Computed values

* Sc2PBr3 (P4/mmm): MACE-MPA-0 (machine-learned potential) bulk modulus 52 GPa
* TaNb7N8 (Fmm2), -2% uniaxial strain along [001]: PBEsol energy difference ΔE with respect to the unstrained lattice 7.044 meV per atom, σ (uniaxial, tension positive) -10.87 GPa